{"formula": "gaseous Ru(C5H5)2", "case": "from the crystal with space group Pnma, 4 formula units per primitive cell", "xc": "rev-vdW-DF2", "dipole moment [D]": 0.00, "lowest harmonic wavenumber [cm-1]": 35, "mean Ru-C bond length [Å]": 2.183}
{"formula": "gaseous CuCp(thf)", "case": "name: (cyclopentadienyl)(tetrahydrofuran)copper", "xc": "ωB97M-V without VV10//ωB97X-D3(BJ)", "dipole moment [D]": 5.54}